DFT results

We ran r²SCAN on cubic ordered Ba0.5Sr0.5Pb3 (No. 225) (remark: doubtful: the cell and its end members may not have kept one structure) and found that its ΔE_mix vs. Pm-3m SrPb3 and Pm-3m BaPb3 is 5.028 meV per atom.
When the (11-20) surface plane of trigonal HgAs2O6 (No. 162) (film thickness 9.9 Å) is calculated with HSE06@PBE, the ionisation energy is 8.22 eV.
We ran GGA-PBEsol on a (111)-oriented film of Au3Cu (approximately 9 Å thick, with Hg on the outermost Au sites) and found that its E_vac − EF is 4.50 eV.
When GaAl2Sb2As (Imm2) is calculated with r²SCAN, the mean atomic volume is 27.1 Å³ per atom.
When tetragonal Ba4Pd8PN3Sb4 (No. 107) is calculated with GGA-PBE, the average DOS within approximately ±0.4 eV of the Fermi level is 0.621 states/eV per atom.
When a (001) film of Cu3Al2 (about 8 Å thick ({210} on the underlying cubic axes), with In for the outermost Al) is calculated with LDA (VWN), the average DOS within approximately ±0.2 eV of the Fermi level is 0.424 states/eV per atom.
When monoclinic ordered Bi2Se0.5S2.5 (No. 11) is calculated with GGA-PBE (remark: doubtful: it includes the strain energy of another functional's geometry), the ΔE_mix vs. Pnma Bi2Se3 and Pnma Bi2S3 is 0.615 meV per atom.
When hexagonal YAgPb (No. 189) is calculated with PET-MAD-S 1.6 (machine-learned potential), the mean atomic volume is 24.6 Å³ per atom.
When Ag3In (C2/m) is calculated with optB88-vdW (remark: doubtful: it includes the strain energy of another functional's geometry), the formation energy from the elements is 0.02 eV per atom.
We ran rSCAN on a neutral Hf self-interstitial in rhombohedral Hf2Zr2CN2 (No. 160) (28-atom cell, μi = μi(pure element)) (remark: doubtful: it includes the strain energy of another functional's geometry) and found that its formation energy E_f is 7.22 eV.
We ran WC on L12 CuNi3 (remark: doubtful) and found that its average DOS within approximately ±0.2 eV of the Fermi level is 1.211 states/eV per atom, its avg. Fermi velocity vF is 2.626 10⁵ m/s and its spin polarisation near the Fermi level is -60.09 %.
We ran r²SCAN on the (110) surface plane of tetragonal AgCu (No. 129) (film thickness 5.9 Å) (remark: doubtful: the k-mesh, or the interpolation on it, may be too coarse) and found that its E_vac − EF is 4.48 eV.